Computed values

Calculations on Mg3Sb2P4 [P-43m, #215] (+3.6% (001) biaxial strain, out-of-plane dimension fixed) with r2SCAN yield a lowest optical phonon at the zone centre (negative if imaginary) of -35.18 cm⁻¹.
Calculations on Zr2WVO8 [Cmmm, #65] with SevenNet-l3i5 (machine-learned potential) yield a lowest optical phonon at the zone centre (negative if imaginary) of -100.5 cm⁻¹.
Calculations on NbTaCSi [R3m] (on the lattice of HfTaCSi) with LDA yield a density of states within about 0.2 eV of the Fermi level of 0.691 states/eV per atom and a mean Fermi velocity of 4.871 10⁵ m/s.
Calculations on Lu12Ni2Sn3 [I4/mmm, #139] with PBE yield a formation energy of -0.4 eV/atom.